With derived from strained cells' stresses (r2SCAN), we obtain for CsSnAs (P63mc) (temperature: 600, bands: hse06, carriers: holes, doping: 19) a speed of longitudinal sound of 3.1 km/s.